Computed values

Task: estimate the SCAN result for La2Zr2O7 (Fd-3m) (-1% biaxial strain in the (001) plane).
Answer: CBM effective mass 1.03 m0

Q: What does PBEsol+DMFT give for intermetallic TaNbWMo (F-43m, cubic) (uniaxial [001] strain of +0.75%)?
A: The calculated band gap E_g is 0.0 eV.

Q: What does rVV10 give for Zr3Se2 (zirconium selenide) (I4/mmm, tetragonal) (external pressure of 1.5 GPa)?
A: The volume per atom is 22 A^3/atom.

Q: What does HSE give for intermetallic Nb3Pt (Pm-3n, cubic) (lattice fixed to that of Hf3Pt)?
A: The DOS within ~0.2 eV of E_F is 0.991 states/eV per atom.